First-principles data

| Compound | Symmetry | System | Functional | Bader partial charge q on one hafnium atom lying 4.7 Å from the defect center [e] |
|---|---|---|---|---|
| monoclinic HfO2 | P21/c | Mg on Hf's site next to Y on Hf's site, charge -1 | r²SCAN | 2.65 |